Computed values

compound; symmetry; case; theory; result
Sr3Rh7P2; R-3m; -; r2SCAN; "mean Bader charge (Sr) 1.33 e; mean Bader charge (Rh) -0.58 e; mean Bader charge (P) 0.02 e"
La3SbO7; #63; Sb-121 Mossbauer data; r2SCAN; "isomer shift against InSb (Sb) 7.90 mm/s; quadrupole coupling (Sb) -5.03 mm/s; field gradient Vzz (Sb) 11.5 ×10²¹ V/m²; field gradient's asymmetry (Sb) 0.07"